With DFT (PBEsol), we obtain for InGa2As3 (space group #44) a formation energy of -0.26 eV per atom.